Computed values

With mBEEF, we obtain for tetragonal SrZn4Si3 (P4/mmm, no. 123) a computed band-gap energy of 0.00 eV.
Calculations on trigonal Ba2CaSe3 (P-3m1, no. 164) with DD-RSH-CAM yield a computed band-gap energy of 3.22 eV.
With HSE, we obtain for Ga2Te3 (I41md) a computed band-gap energy of 1.73 eV. When Ga2Te3 (sphalerite type, F-43m) is measured, the band gap is 1.1 eV.
Calculations on SrAlInSnO6 (R3) (+2% biaxial strain in the (11-20) plane, other dimensions held) with HSE yield a computed band-gap energy of 4.26 eV.